Compound  Symmetry  System  Functional  Result  experimental value
LaY2O3Br3  C2/m  -  r2SCAN  calculated density 5.11 g/cm^3; E_hull (compound itself excluded from the hull) 12 meV per atom; atomization energy per atom 5.98 eV/atom  -
GaThTe  P4/nmm  -  r2SCAN+rVV10  calculated density 8.72 g/cm^3; E_hull (compound itself excluded from the hull) 164 meV per atom; atomization energy per atom 4.89 eV/atom; D(EF) 0.47 per eV per atom  -
La2CoCuGa6  P4mm  -  r2SCAN  calculated density 7.15 g/cm^3; E_hull (compound itself excluded from the hull) 34 meV per atom; atomization energy per atom 3.91 eV/atom; D(EF) 0.32 per eV per atom  -
BaZrCu4  P6/mmm  -  PBE  calculated density 6.56 g/cm^3; E_hull (compound itself excluded from the hull) 61 meV per atom; atomization energy per atom 3.78 eV/atom; D(EF) 0.92 per eV per atom  -
calcium scandate  Pnma  -  r2SCAN  calculated density 3.92 g/cm^3; E_hull (compound itself excluded from the hull) -17 meV per atom; atomization energy per atom 6.76 eV/atom  density = 3.89 g/cm³
SmCuGa3  I4mm  -  r2SCAN  calculated density 7.80 g/cm^3; E_hull (compound itself excluded from the hull) -32 meV per atom; D(EF) 0.28 per eV per atom  -
RaSrO2  R-3m  -  r2SCAN  calculated density 7.11 g/cm^3; E_hull (compound itself excluded from the hull) 49 meV per atom; atomization energy per atom 4.94 eV/atom  -
DyMgPd  P-62m  -  r2SCAN  calculated density 7.59 g/cm^3; E_hull (compound itself excluded from the hull) -14 meV per atom; D(EF) 0.76 per eV per atom  -
EuSi2S2  P-3m1  -  r2SCAN  calculated density 3.81 g/cm^3; atomization energy per atom 4.59 eV/atom; D(EF) 0.417 per eV per atom  -
Li2ZnSb  Fm-3m  -  r2SCAN  calculated density 4.79 g/cm^3; atomization energy per atom 2.17 eV/atom; D(EF) 0.223 per eV per atom  Li2ZnSb (CuHg2Ti type, F-43m): density = 4.93 g/cm³ (Zn/Li disordered on two sites, X-ray diffraction)
SrTl2Al2  I4/mmm  -  r2SCAN+rVV10  calculated density 7.01 g/cm^3; atomization energy per atom 2.95 eV/atom; D(EF) 0.31 per eV per atom  -
B82 Ni2In  -  -  r2SCAN  calculated density 9.45 g/cm^3; E_hull (compound itself excluded from the hull) 138 meV per atom; atomization energy per atom 3.91 eV/atom; D(EF) 0.49 per eV per atom  -
Li2PbCl6  P312  -  r2SCAN+rVV10  calculated density 3.58 g/cm^3; E_hull (compound itself excluded from the hull) 44 meV per atom; atomization energy per atom 3.01 eV/atom  -
U2RuC2  I4/mmm  no spin  r2SCAN  calculated density 13.65 g/cm^3; atomization energy per atom 6.77 eV/atom; D(EF) 1.521 per eV per atom  -
Y2Ni2I  P-3m1  -  r2SCAN+rVV10  calculated density 5.68 g/cm^3; E_hull (compound itself excluded from the hull) 44 meV per atom; atomization energy per atom 4.67 eV/atom; D(EF) 0.70 per eV per atom  -
Rb6Ba3P4S16  P-42m  -  r2SCAN+rVV10  calculated density 3.12 g/cm^3; E_hull (compound itself excluded from the hull) 59 meV per atom; atomization energy per atom 3.89 eV/atom  -
Ba2ZnCl6  Pc  -  r2SCAN+rVV10  calculated density 3.80 g/cm^3; E_hull (compound itself excluded from the hull) 22 meV per atom; atomization energy per atom 4.03 eV/atom  -
MgRhP  Pnma  -  r2SCAN  calculated density 5.94 g/cm^3; E_hull (compound itself excluded from the hull) 16 meV per atom; atomization energy per atom 4.31 eV/atom; D(EF) 0.38 per eV per atom  -
barium metasilicate  R-3m  -  r2SCAN  calculated density 5.98 g/cm^3; E_hull (compound itself excluded from the hull) 256 meV per atom; atomization energy per atom 6.03 eV/atom  BaSiO3 (orthorhombic, P212121): density = 4.399 g/cm³ (298 K)
Cu3As  P63/mmc  -  r2SCAN  calculated density 8.06 g/cm^3; E_hull (compound itself excluded from the hull) 102 meV per atom; atomization energy per atom 3.54 eV/atom; D(EF) 0.07 per eV per atom  Cu3As (hexagonal): density = 7.85 g/cm³
Ac2MgThO6  P4/mmm  -  r2SCAN  calculated density 8.58 g/cm^3; E_hull (compound itself excluded from the hull) 122 meV per atom; atomization energy per atom 6.71 eV/atom  -
indium nitride  -  -  r2SCAN+rVV10  calculated density 6.92 g/cm^3; E_hull (compound itself excluded from the hull) -127 meV per atom; atomization energy per atom 3.87 eV/atom  density = 6.88 g/cm³, cohesive energy = 3.86 eV per atom (heats of formation)
SrZrO3  Pnma  -  r2SCAN  calculated density 5.42 g/cm^3; E_hull (compound itself excluded from the hull) -38 meV per atom; atomization energy per atom 6.79 eV/atom  density = 5.45 g/cm³
LaCuC  C2/m  -  r2SCAN  calculated density 6.29 g/cm^3; atomization energy per atom 5.38 eV/atom; D(EF) 0.558 per eV per atom  -
CsNaS  P4/nmm  -  r2SCAN+rVV10  calculated density 3.54 g/cm^3; E_hull (compound itself excluded from the hull) -49 meV per atom; atomization energy per atom 2.99 eV/atom  -
strontium pyrotantalate  Cmcm  -  r2SCAN  calculated density 6.99 g/cm^3; E_hull (compound itself excluded from the hull) -11 meV per atom; atomization energy per atom 6.91 eV/atom  -
HoNiAl4  Cmcm  -  r2SCAN  calculated density 5.45 g/cm^3; E_hull (compound itself excluded from the hull) -3 meV per atom; D(EF) 0.32 per eV per atom  -
YThNi4  P4/nmm  -  r2SCAN  calculated density 9.04 g/cm^3; E_hull (compound itself excluded from the hull) 24 meV per atom; atomization energy per atom 5.14 eV/atom; D(EF) 0.44 per eV per atom  -
AcCuO2  R-3m  -  r2SCAN  calculated density 6.77 g/cm^3; atomization energy per atom 5.73 eV/atom  -
ZrIrPt  Pnma  -  r2SCAN  calculated density 15.89 g/cm^3; E_hull (compound itself excluded from the hull) 92 meV per atom; atomization energy per atom 7.09 eV/atom; D(EF) 0.52 per eV per atom  -
Tl2Cu2SiO4  C2/c  -  r2SCAN+rVV10  calculated density 6.80 g/cm^3; E_hull (compound itself excluded from the hull) 66 meV per atom; atomization energy per atom 4.65 eV/atom  -
ScIr3C  Pm-3m  -  r2SCAN  calculated density 15.18 g/cm^3; E_hull (compound itself excluded from the hull) 333 meV per atom; atomization energy per atom 6.85 eV/atom; D(EF) 0.37 per eV per atom  -